| Formula | Symmetry | Theory | Formation energy per atom [eV/atom] |
|---|---|---|---|
| Ca₆Ga₂O | Fm-3m, No. 225 | r2SCAN | -0.9 |
| SbS₂H | R3m, No. 160 | RPA@r²SCAN | 0.4 |